crystal; symmetry; theory; phononic thermal conductivity κph parallel to the crystallographic a axis at 300 K from the BTE at the r2SCAN level [W m⁻¹ K⁻¹]; BTE-calculated b-direction phonon thermal conductivity κph at 300 K in r2SCAN [W m⁻¹ K⁻¹]; lattice contribution to the c-axis thermal conductivity at 300 K from Boltzmann transport theory at the r2SCAN level [W m⁻¹ K⁻¹]; MFP below which phonons contribute 50% of κ_lat at 300 K (r²SCAN, BTE) [nm]; isotope-pure κph at T = 300 K, averaged over directions (BTE, r2SCAN) [W m⁻¹ K⁻¹]; fractional four-phonon contribution to the inverse lifetime of heat-carrying phonons at 300 K from Boltzmann transport theory at the r2SCAN level [%]
GaInAg2Te4; I-4; DFT-r2SCAN; 1.75; 1.75; 1.68; 119.8; 1.73; 23.3